Ca₂Cu₂VO₅ (Cmmm, no. 65) was studied in PBE+U, where its net magnetic moment equals 0.00 μB/atom. Hf₃TiO₈ (P-4m2, no. 115) was studied in GGA-PBE, where its theoretical band gap equals 2.38 eV. stannite Cu₂CdSiTe₄ (I-42m, no. 121) was studied in r²SCAN, where its volume equals 27.9 Å³/atom. MoWTe₄ (C2/m, no. 12) (+3.6% uniaxial strain parallel to [010]) was studied in rev-vdW-DF2, where its uniaxial stress, positive in tension equals 3.682 GPa. Within B3PW91, SiGe7 (P-43m) is found to have a theoretical band gap of 1.03 eV. Within PBE+D3, MgZnO₂ (Cmmm, no. 65) (under biaxial strain of -0.8% in the (001) plane) is found to have an energy relative to the unstrained cell of 0.636 meV/atom and a mean in-plane stress, positive in tension of -0.946 GPa. GeSi₅C₆ (P3m1, no. 156) (under biaxial strain of -3% in the (0001) plane) was studied in GGA-PBEsol, where its volume equals 10.1 Å³/atom. cristobalite-type AlPO4 (I-4) was studied in GGA-PBE, where its mean electron effective mass equals 0.56 m_e.